Computed values

Within GFN1-xTB (tight binding), Mo2WNbSe8 in P3m1 (under 8 GPa pressure) is found to have an electronic density of states near the Fermi level (within about 0.4 eV) of 0.292 states/eV per atom. Mo2Nb3ZrN6 in P3m1 was studied in GGA-PBE, where its electronic density of states near the Fermi level (within about 0.4 eV) equals 0.377 states/eV per atom.